Al2 Ga1 Rh1 Sc3 Sn2, (010) thin film, about 12 Å thick ({10-10} on the underlying hexagonal axes), with Hf for the outermost Sc by r²SCAN -> N(E) within ~0.2 eV of EF 0.250 states/eV per atom
orthorhombic perovskite SrNbO3, (001) surface, 11.3 Å film by r²SCAN -> N(E) within ~0.2 eV of EF 0.408 states/eV per atom
Ni1 S4 V2 (C2/m), (010) surface, 7.9 Å film by r²SCAN -> N(E) within ~0.2 eV of EF 0.679 states/eV per atom
Ga1 Ge1 Mg4 Pt2, (11-20) thin film, about 11 Å thick (on the ordered crystal's own axes) by vdW-DF3-opt1 (remark: doubtful) -> N(E) within ~0.2 eV of EF 0.403 states/eV per atom
Ni9 W4 (R-3m), (10-11) surface, 11.8 Å film by HSE06 -> N(E) within ~0.2 eV of EF 0.611 states/eV per atom
Ir1 W1, (110) thin film, about 8 Å thick, with Rh for the outermost Ir by r²SCAN -> N(E) within ~0.2 eV of EF 0.787 states/eV per atom
Au2 Zr1 (I4/mmm), (100) surface, 5.3 Å film by r2SCAN+SOC (remark: doubtful) -> N(E) within ~0.2 eV of EF 0.601 states/eV per atom
Au3 Sr1 (R-3m), (11-20) surface, 4.7 Å film by HSE06 -> N(E) within ~0.2 eV of EF 0.250 states/eV per atom
Ga1 Si1 Sr1 (P-6m2), (11-20) surface, 16.6 Å film by r2SCAN+rVV10 -> N(E) within ~0.2 eV of EF 0.312 states/eV per atom
Cu1 In4 Pd5 (P4/mmm), (110) surface, 4.5 Å film by r²SCAN -> N(E) within ~0.2 eV of EF 0.492 states/eV per atom
Hf1 In1 Se2 (R3m) by HSE06 -> N(E) within ~0.2 eV of EF 0.339 states/eV per atom, average Fermi velocity 5.991 10⁵ m/s
Rh5 Si1 Zn4 (P4/mmm) by PBEsol -> N(E) within ~0.2 eV of EF 0.424 states/eV per atom, GH 86.44 GPa, Hill-averaged Young's modulus 227.9 GPa, elastic constant C11 307.5 GPa, elastic constant C12 167.6 GPa, elastic constant C13 165.4 GPa
Ag1 Pd2 Ti2 (P4/mbm), (100) surface, 7.4 Å film by r²SCAN -> N(E) within ~0.2 eV of EF 1.229 states/eV per atom
Co1 Nb1 P1 (Pnma), (010) surface, 5.4 Å film by HSE06 -> N(E) within ~0.2 eV of EF 0.448 states/eV per atom
Ti4CuGa5 (P4/m) by GAM -> N(E) within ~0.2 eV of EF 0.696 states/eV per atom
Ag1 In1 La1 Sr1, (110) thin film, about 8 Å thick by PBEsol -> N(E) within ~0.2 eV of EF 0.842 states/eV per atom
NbCuTe2 (P21/m) by r2SCAN+SOC -> N(E) within ~0.2 eV of EF 0.310 states/eV per atom
Mg1 Zn2 Zr1, (110) thin film, about 12 Å thick, with Hf for the outermost Mg by HSE06 -> N(E) within ~0.2 eV of EF 0.499 states/eV per atom
Au1 Ga2 Pt2 (P4/mbm), (100) surface, 11.1 Å film by PBEsol -> N(E) within ~0.2 eV of EF 0.301 states/eV per atom
C1 Cr1 Ti1 (R3m), (11-20) surface, 8.9 Å film by HSE06 -> N(E) within ~0.2 eV of EF 0.352 states/eV per atom
La2RhAs2 (P63/mmc), (11-20) surface, 8.5 Å film by rev-vdW-DF2 -> N(E) within ~0.2 eV of EF 0.711 states/eV per atom
CaMg5La2 (I4/mmm), (100) surface, 9.9 Å film by PBEsol (remark: doubtful: the cells may differ in a second way, such as a distortion that only some of them made, so their differences needn't come from the stated change) -> N(E) within ~0.2 eV of EF 0.974 states/eV per atom
Ba1 In2 Y1 (P4/mmm), (110) surface, 5.5 Å film by r²SCAN -> N(E) within ~0.2 eV of EF 0.802 states/eV per atom
Ir5 Pt1 (P4/mmm), (101) surface, 10.6 Å film by r2SCAN+SOC -> N(E) within ~0.2 eV of EF 1.083 states/eV per atom